First-principles data

ωB97X-D3(BJ) gives the post-reactive complex for Sn(CH3)2Cl2 + Al(CH3)3 → Sn(CH3)3Cl + Al(CH3)2Cl (ligand exchange, gas phase) (singlet) a Al-Cl distance (bond that the reaction forms) of 2.17 Å and a Al-Cl Mayer bond order (bond that the reaction forms) of 0.92.